CuRhMo₂ (P4/mmm) / LDA / mean density of states in a window of roughly ±0.2 eV centred on E_F 1.039 states/eV per atom / average v_F 3.584 10⁵ m/s
MoV₄ (R3̄m), at 8 GPa / AM05 / atomic volume 13.0 A^3/atom
AlInMgO₄ (R3m) / r2SCAN+rVV10 / formation energy -2.77 eV per atom
BaPb2O3 (C2/c) / MACE-MPA-0 (machine-learned potential) / atomic volume 23.2 A^3/atom
LiTaRuPb (F-43m) / r2SCAN / conduction-band effective mass 0.50 m0
Al₂ZnCuLa (I4̄m2) / HSE06 / mean density of states in a window of roughly ±0.2 eV centred on E_F 0.346 states/eV per atom / G_VRH 44.73 GPa / Hill Young's modulus E_H 112.4 GPa / elastic constant C11 152.7 GPa / elastic constant C12 27.88 GPa / elastic constant C13 51.65 GPa
Ge2N2O (Cmc21), +3% uniaxial strain along [010], other dimensions held / MGGAC / computed E_g (direct) 3.843 eV
SiGeO4 (Cc), -0.8% biaxial strain in the (001) plane / PET-OMat-S (machine-learned potential) / atomic volume 16.0 A^3/atom